Simulation summary

Crystal	Space group	System	Functional	Result
Ca3Cu2O5	Immm	-	r2SCAN+rVV10	formation energy from the elements -2.3 eV/atom
monoclinic TaAu₅	#12	at a pressure of 12 GPa	r2SCAN+SOC	near-Fermi-level density of states (DOS, window half-width ≈ 0.2 eV) 0.413 states/eV per atom
La3YO	Pm-3m	at 1.5 GPa	r2SCAN	near-Fermi-level density of states (DOS, window half-width ≈ 0.2 eV) 0.773 states/eV per atom
A15 Ti₃Pd	-	-	r2SCAN	formation energy from the elements -0.3 eV/atom
NiAs-type IrSb	-	+3.6% [11̄00] uniaxial strain	PBEsol	mean atomic volume 19 A^3/atom
trigonal ordered In₁.₅Ga₀.₅NAs	#156	-	PBEsol	Debye characteristic temperature from elastic data 290.6 K
BaPtSe	P63/mmc	-	PET-OMAD-S (machine-learned potential)	modulus of rigidity (Hill average) 29.78 GPa; E_VRH 78.14 GPa; elastic constant C11 131.9 GPa; elastic constant C12 73.77 GPa; elastic constant C13 40.39 GPa; elastic constant C33 82.77 GPa
Cu2SnS2Te	Imm2	at 12 GPa	r2SCANh	computed energy gap 1.2 eV